compound; symmetry; case; method; remark; result
GaN; -; defect pair of a fluorine interstitial defect and calcium incorporated on the gallium sublattice, charge -1, C1 symmetry, local vibrational mode: the 2nd highest of 9, mostly of atoms other than the defect's F; HSE06 at r²SCAN's lattice; may lie within the host's longitudinal optical band; vibrational frequency in the harmonic approximation 784 cm^-1
bare Ru(0001); -; "band of the bend of SiH bonded to three Ru (the lower in wavenumber of 2 such; one mode per cell) at the reacting site after the step SiH3(NiPr2) → SiH3* + NiPr2*, 1.0 nm² cell"; GGA-PBEsol; "such values missed their lab check in r2SCAN+rVV10; the product may have lower forms"; vibrational frequency in the harmonic approximation 535 cm^-1
α-cristobalite SiO2(101) with 4.9 single silanols per nm²; -; "band of the rock of CH2 bonded to C and N (mixed with the C-C stretch of CH2 bonded to C and N; the 3rd highest in wavenumber of 4 such; one mode per cell) at the reacting site after the step O-H* + SiMe3(NC4H8) → O-SiMe2(NC4H8)* + CH4, 1.6 nm² cell"; rev-vdW-DF2; "such values missed their lab check in r2SCAN+rVV10; the product may have lower forms"; vibrational frequency in the harmonic approximation 931 cm^-1
β-Ga2O3; -; defect pair of zinc incorporated on the gallium sublattice and carbon incorporated on the oxygen sublattice, charge 0, at a 3-fold site of O and a 4-fold site of Ga, C1 symmetry, local vibrational mode: the only one, mainly a stretch of O-C; PBEsol at r²SCAN's lattice; "its lab check passed, but had no case like this; may lie within the host's longitudinal optical band"; vibrational frequency in the harmonic approximation 862 cm^-1
β-Si3N4(0001) with NH2 and NH coverages of 6.0 and 6.0 nm⁻²; -; "band of the Si-N stretch of NH2 bonded to Si (mixed with the motion of the slab's own bonds; 2 modes per cell) at the reacting site after the step N-H* + Ru(EtCp)(dmpd) → N-Ru(EtCp)* + Hdmpd (dmpd = 2,4-dimethylpentadienyl), 1.5 nm² cell"; rev-vdW-DF2; "such values missed their lab check in r2SCAN+rVV10; the product may have lower forms"; intensity-weighted band centre (harmonic) 834 cm^-1
Mo(110)-(2×1)-O surface, 0.5 ML O in threefold hollows; -; "band of the up-and-down vibration of H bonded to three Mo (mixed with the in-plane vibration of H bonded to three Mo; one mode per cell) at the reacting site after the step NH3 → NH2* + H* (NH3 dissociates at a bond to H), 1.1 nm² cell"; r²SCAN+rVV10; "such values missed their lab check in r2SCAN+rVV10; the product may have lower forms"; "vibrational frequency in the harmonic approximation 1348 cm^-1; ν̃_harm with H replaced by ²H 954 cm^-1"
Ge; -; defect pair of a fluorine interstitial defect and a substitutional bismuth impurity, at the measured lattice, charge 0, C3v symmetry, local vibrational mode: the only one, mainly a stretch of Ge-F; RPBE; "the cell may be too small; may depend on the cell's size and k-points"; vibrational frequency in the harmonic approximation 329 cm^-1
amorphous InGaZnO4 surface with 6.9 OH groups per nm²; -; "band of the Hf-O stretch of O bonded to Hf and two Zn (mixed with the symmetric Zn-O stretch of O bonded to Hf and two Zn; one mode per cell) at the reacting site after the step O-H* + O-HfCl3* → (O)2HfCl2* + HCl (earlier: HfCl4 binds at O-H and loses Cl as HCl), 1.2 nm² cell"; GGA-PBEsol; "such values missed their lab check in r2SCAN+rVV10; one small patch, and a learned potential made the glass; the product may have lower forms"; vibrational frequency in the harmonic approximation 692 cm^-1
monoclinic HfO2; -; defect pair of nitrogen incorporated on the oxygen sublattice and calcium incorporated on the hafnium sublattice, charge +3, at a 3-fold site of O, C1 symmetry, local vibrational mode: the highest of 2; r²SCAN; "its lab check passed, but had no case like this; the structure may be metastable in r2SCAN"; "vibrational frequency in the harmonic approximation 993 cm^-1; harmonic frequency calculated in the 96-atom host supercell with one k-point 996 cm^-1; harmonic wavenumber after ¹⁴N → ¹⁵N isotopic substitution at the defect N atom 971 cm^-1"
(0001)-oriented α-Al2O3 with a hydroxylated surface (15.3 bridging OH sites/nm²); -; "band of the bend of OH bonded to two Al (the highest in wavenumber of 3 such; one mode per cell) at the reacting site after the step O-SiMe3* + TiCl4 → O-TiCl3* + SiMe3Cl (earlier: SiMe3(NMe2) binds at O-H and loses NMe2 as HNMe2), 1.4 nm² cell"; r²SCAN+rVV10; "such values missed their lab check in r2SCAN+rVV10; the product may have lower forms"; "vibrational frequency in the harmonic approximation 952 cm^-1; ν̃_harm with H replaced by ²H 731 cm^-1"
4H-SiC; P63mc; Cl on C's site next to P on Si's site, 4H polytype, charge 0, Cs symmetry, local vibrational mode: the 3rd highest of 3, mostly of atoms other than the defect's P, in a phonon gap; RPBE at r²SCAN's lattice; its lab check passed, but had no case like this; vibrational frequency in the harmonic approximation 664 cm^-1
Si0.5Ge0.5(100) with every dimer's Si capped by OH and its Ge by H, the OH groups on alternate sides of the row; -; "gain peak (mostly the O-H stretch of hydrogen-bonded OH bonded to Si; the lower in wavenumber of 2 such) in the infrared difference spectrum (after less before, reacting groups only, field normal to the surface, 20 cm-1 line width) of the step O-H* + MoO2Cl2 → O-MoO2Cl* + HCl, 1.2 nm² cell"; r²SCAN+rVV10; "one random arrangement of the alloy; the product may have lower forms"; vibrational frequency in the harmonic approximation 3671 cm^-1
monoclinic ZrO2; P21/c; N on O's site, charge +2, at a 3-fold site of O, C1 symmetry, local vibrational mode: the only one, mainly a stretch of O-N; RPBE at r²SCAN's lattice; its lab check passed, but had no case like this; vibrational frequency in the harmonic approximation 980 cm^-1
TiN(111) with a full layer of O on the sites of the next N layer and H on one O in three; -; "band of the antisymmetric Ti-O stretch of OH bonded to three Ti (mixed with the antisymmetric Ti-O stretch of O bonded to Mo and three Ti; 5 modes per cell) at the reacting site after the step O-H* + MoO2Cl2 → O-MoO2Cl* + HCl, 0.9 nm² cell"; GGA-PBEsol; "such values missed their lab check in r2SCAN+rVV10; an idealized termination; the product may have lower forms; less sure, as it couples to atoms that were held"; intensity-weighted band centre (harmonic) 352 cm^-1
zinc-blende ZnS(110), with one H2S for each top Zn, a third of them split into SH and H; -; loss peak (mostly the S-H stretch of hydrogen-bonded SH2 bonded to Zn) in the infrared difference spectrum (after less before, reacting groups only, field normal to the surface, 20 cm-1 line width) of the step S-H* + SiMe3(NMe2) → S-SiMe3* + HNMe2, 1.2 nm² cell; r²SCAN+rVV10; the product may have lower forms; vibrational frequency in the harmonic approximation 2242 cm^-1
NH2/H-terminated AlN(10-10) (one NH2 on each surface Al, one H on each surface N); -; "band of the torsion of CH3 bonded to N (mixed with the skeletal bend at Hf bonded to five N; rock of CH3 bonded to N; one mode per cell) at the reacting site after the step N-H* + Hf(NMe2)4 → N-Hf(NMe2)3* + HNMe2, 0.9 nm² cell"; r²SCAN+rVV10; "noisy force constants; the product may have lower forms; less sure, as it couples to atoms that were held"; vibrational frequency in the harmonic approximation 312 cm^-1